DFT results

Within DD-PBE0 on HSE06 geometries, Pt incorporated on the Hf sublattice (PtHf) in ordered Hf0.5Zr0.5O2 (No. 7) (polar orthorhombic phase, Hf and Zr in alternate (001) planes, charge -1, spin 1/2, about C1 symmetry, nucleus: Zr with 7 O at 2.03 to 2.28 Å, 3.22 Å from the atom with the most spin) (remark: not checked against measurements) is found to have a quadrupole coupling eQVzz/h of ⁹¹Zr of -32.7 MHz.